Formula  Space group  System  Functional  Result
Ru  P63/mmc  Ti-Cl pair (Ti on Ru's site and Cl off-centre on a vacant Ru site), 96-site supercell, 3.71 Å apart, on lattice sites 4.27 Å apart, sharing 3 host neighbours, Cl beside 3 Ru  r²SCAN  change in the relaxation volume on pairing 0.2 Å³; largest displacement of a host atom 0.08 Å; Bader charge of Ti 1.43 e; shortest Ti-Ru distance 2.65 Å; displacement of Ti off the lattice site 0.02 Å; Bader charge of Cl -0.46 e
NiSi  Pnma, No. 62  pair of substitutional As on the Si site and off-centre substitutional N on the Ni site, MnP-type structure, 96-site supercell, pair separation 2.82 Å, lattice-site separation 2.36 Å, no shared host neighbors, N coordinated by 3 Si and 1 Ni  r²SCAN  change in the relaxation volume on pairing 0.2 Å³; largest displacement of a host atom 0.47 Å; Bader charge of As -0.10 e; shortest As-Ni distance 2.25 Å; displacement of As off the lattice site 0.20 Å; Bader charge of N -2.18 e